When a (001) slab of HfMo₂Si₆ (C222) (film 13.0 angstroms in thickness) is calculated with PET-OMAD-S (machine-learned potential), the surface energy per unit area is 2.0 J/m2.
When Cd3MgZn2O6 (P31m) is calculated with MACE-MPA-0 (machine-learned potential), the formation energy per atom is -1.5 eV atom⁻¹.
We ran r2SCAN on a (001) slab of galena (lead sulfide) (film 15.0 angstroms in thickness) and found that its E_vac − E_CBM is 3.4 eV. Measurements on PbS (Fm-3m) find an electron affinity of 4.6 eV (300 K).
We ran PBE+D3(BJ) on MoReS4 (C2/m) and found that its cell volume per atom is 17 A^3/atom.
When a (110) slab of fluorite-type barium chloride (film 10.3 angstroms in thickness) is calculated with HSEsol, the calculated E_g^dir is 5.971 eV.
We ran HSE06 on a (11-20) slab of ZnHgSSe (P3m1) (film 4.1 angstroms in thickness) and found that its calculated E_g^dir is 2.987 eV.
When the (010) surface of HfZrO4 (P21/m) (5.4 Å film) is calculated with PBE0@PBE, the E_vac − E_CBM is 1.6 eV.
We ran PBE0@PBE on a (11-20) slab of LiGaS₂ (lithium thiogallate) (P3m1) (film 15.2 angstroms in thickness) and found that its ionisation energy is 6.9 eV.
We ran PBE on a (001) slab of rock salt lead selenide (film 12.2 angstroms in thickness) and found that its E_vac − E_CBM is 3.5 eV. Experiment gives PbSe (Fm-3m) an electron affinity of 4.2 eV.
We ran PBEsol on a (010) slab of HfTiSi₂ (Pmn2₁) (film 13.3 angstroms in thickness) and found that its density of electronic states g(E) within roughly 0.2 eV on either side of the Fermi level is 0.509 states/eV per atom.
We ran LDA on a (110) slab of Co (cobalt) (Fm-3m) (film 3.7 angstroms in thickness) (remark: doubtful: it includes the strain energy of another functional's geometry) and found that its surface energy per unit area is 3.1 J/m2. Experimentally, Co (Fm-3m) has a mean surface energy of 1.95 J/m² (solid-vapour, near melting point).
We ran PBEsol on calcite-type magnesium carbonate and found that its a-axis lattice constant is 4.648 Å and its c-axis length is 14.88 Å. Experimentally, it has a = 4.633, c = 15.013 Å (magnesite, single crystal, natural crystal).
We ran AM05 on a neutral Zn vacancy in ZnSiO3 (Imm2) (30-atom cell) and found that its calculated largest E_g near the Fermi energy is 3.048 eV and its calculated gap between the highest occupied and lowest unoccupied levels is 0.000 eV.
When the neutral Ge_Si defect in Si₃Ge₃N₈ (R3) (28 atoms/cell) is calculated with PBEsol, the average outward relaxation of the first-neighbor shell around the defect is 0.090 Å and the largest displacement magnitude among host-lattice atoms is 0.097 Å.
When CaAgNiP₂ (I-4m2) is calculated with MACE-MPA-0 (machine-learned potential), the cell volume per atom is 17 A^3/atom.
When a (100) slab of Li₂Mg (Cmcm) (film 12.2 angstroms in thickness) is calculated with PBE+D3(BJ), the electron work function is 3.6 eV.
When a (110) film of SiS2 (about 14 Å thick, with Se for the outermost S) is calculated with PBE, the mean nearest-neighbor separation is 2.137 Å, the thickness between the outermost atoms is 14.12 Å and the nearest-neighbour distance from a substitution site to the rest of the slab is 2.089 Å.
When MnS₂ (manganese disulfide) (Pa-3) is calculated with LDA, the net spin moment is 0.3 μ_B/atom.
We ran PBEsol on HfNi₂Si₂ (I4/mmm) and found that its a-axis lattice constant is 3.711 Å and its c-axis length is 9.611 Å.
When the neutral Al_P defect (next to 4 Ga) in Ga₄AlP₅ (Imm2) (30-atom cell, μ_i = μ_i(pure element)) is calculated with r2SCAN (remark: doubtful: it includes the strain energy of another functional's geometry), the defect formation energy is 3.4 eV.
When the neutral V_Ge defect in a sheet of GeSe₂ (germanium diselenide) (36 atoms/cell) is calculated with PBE (remark: doubtful: the moment doesn't fit the electron count, so bands are partly filled on this k-mesh), the net magnetic moment of the simulation cell (spin only) is 2.5 μ_B and the largest local spin magnetic moment μ_spin is 0.127 μ_B.
When Na4MgTe2Br2 (I4/mmm) is calculated with PET-MAD-S 1.6 (machine-learned potential), the G_VRH is 16.72 GPa, the Hill-averaged Young's modulus is 41.50 GPa, the C11 is 57.72 GPa, the C12 is 21.01 GPa, the C13 is 13.71 GPa and the C33 is 36.55 GPa.
We ran GFN1-xTB (tight binding) on Ga substituting for Si (site 3 of 4) in SnSi4Ge5 (Cm) (1 in 12) and found that its calculated largest E_g near the Fermi energy is 0.351 eV and its calculated gap between the highest occupied and lowest unoccupied levels is 0.000 eV.
When CdZnTeSe (R3m) is calculated with Stillinger-Weber (force field), the cell volume per atom is 28 A^3/atom.
We ran HSE06@PBE on a (110) slab of zinc blende indium phosphide (film 16.9 angstroms in thickness) and found that its calculated E_g^dir is 1.478 eV. As measured, bulk InP (F-43m) has a band gap of 1.3 eV (300 K).
When PtNiGe2 (Pmc21) is calculated with PBE, the density of electronic states g(E) within roughly 0.2 eV on either side of the Fermi level is 0.277 states/eV per atom.
We ran PBE on a neutral W-on-Al antisite (site 3 of 5) in WMoAl10 (P312) (36-atom cell) and found that its density of electronic states g(E) within roughly 0.4 eV on either side of the Fermi level is 0.261 states/eV per atom.
When a (100) slab of GaPSe₄ (I-4) (film 9.0 angstroms in thickness) is calculated with HSE06@PBE, the E_vac − E_CBM is 4.3 eV.
We ran PBE on a (11-20) slab of InAlPAs (P3m1) (film 8.2 angstroms in thickness) and found that its surface energy per unit area is 0.5 J/m2.
We ran PBEsol on the (11-20) surface of MnFe3 (R-3m) (4.8 Å film) (remark: doubtful) and found that its mean nearest-neighbor separation is 2.291 Å, its film thickness (nucleus to nucleus) is 3.299 Å and its shortest nearest-neighbor distance is 2.283 Å.
When SnHfGeSiO₈ (Pm) is calculated with PBEsol, the formation energy per atom is -2.4 eV atom⁻¹.
When a (10-10) slab of B4 magnesium selenide (film 11.0 angstroms in thickness) is calculated with HSE06@PBE, the calculated electronic band gap is 3.6 eV. Experiment gives bulk MgSe (zinc blende, F-43m) a band gap of 4.05 eV (300 K).